Calculated properties

Within HSE06 on r²SCAN geometries, substitutional Cu on the Si site at the C core of the vacancy Frank partial in SiC (P6_3mc, hexagonal) (4H polytype, b = 1/4[0001], ξ along ⟨11-20⟩, faulted (0001) plane, lowest-energy core among those searched, 12.3 Å line length per defect) (remark: not checked against measurements) is found to have a ground-state charge of the core-segregated defect with EF at the middle of the band gap of -1 e, a stable q (bulk site, EF − EV = Eg/2) of -1 e, a charge transition level ε(+2/+1) at the dislocation core, relative to the bulk VBM of 0.83 eV, a charge transition level ε(+1/-1) at the dislocation core, relative to the bulk VBM of 1.44 eV, a charge transition level ε(+1/0) in the bulk, relative to the VBM of 0.04 eV and a charge transition level ε(0/-1) in the bulk, relative to the VBM of 1.23 eV.